Simulation summary

| Compound | Space group | Case | Method | Remark | Result |
|---|---|---|---|---|---|
| Al1 As3 Ga4 N2 | R3m | (11-20) face, film thickness 5.5 Å | HSE06 | - | EA 4.2 eV |
| WSnS2Se2 | P-6m2 | In substituting for Sn, 1 in 4 | BEEF-vdW | doubtful: it relaxed to a cell whose proportions differ from the given one's by over 8% | density of states N(E) averaged over approximately EF ± 0.4 eV 0.351 states/eV per atom |
| Al1 In1 Mg1 | P4/nmm | - | SevenNet-0 (machine-learned potential) | doubtful: it relaxed to a cell whose proportions differ from the given one's by over 8%; without LO-TO splitting | highest Γ-point phonon frequency 227 cm-1 |
| In2 N1 Ti6 | Fm-3m | - | r²SCAN+SOC | - | density of states N(E) averaged over approximately EF ± 0.2 eV 1.362 states/eV per atom |
| Ru4 V5 W1 | P4/mmm | (110) face, film thickness 8.5 Å | GGA-PBEsol | - | γ_surf 2.8 J m-2 |
| Au1 Ga6 Y1 | P4/mmm | Pd dopant on an Au site (Pd_Au), 1/4 substitution | r²SCAN | - | density of states N(E) averaged over approximately EF ± 0.4 eV 0.260 states/eV per atom |
| As3 Ca3 Mg6 P2 Sb1 | P31m | - | r²SCAN | - | E_form -1.1 eV atom⁻¹ |
| La2Pd3AuP4 | P-4m2 | neutral P-on-Pd antisite (4-fold site), 40-atom cell, from the pure elements | HSE06 | doubtful: it includes the strain energy of another functional's geometry | formation enthalpy 2.6 eV |
| FePt4Pd | P4/mmm | (101) surface, 10.6 Å film | r²SCAN | - | calculated bandgap 0.0 eV |
| C1 Hf2 Sb1 | R-3m | N dopant on a C site (N_C), 1/7 substitution | r²SCAN | - | unit cell dimension a 3.439 Å; lattice parameter c 20.51 Å; mean distance between the dopant and its 6 nearest neighbours 2.297 Å; volume change per atom -0.497 % |
| C2 Nb3 | R-3c | (0001) face, film thickness 7.5 Å | PET-OMat-S (machine-learned potential) | - | γ_surf 3.0 J m-2 |
| YSeF (yttrium fluoroselenide) | P63/mmc | (11-20) face, film thickness 3.9 Å | vdW-DF2 | - | calculated bandgap 1.6 eV |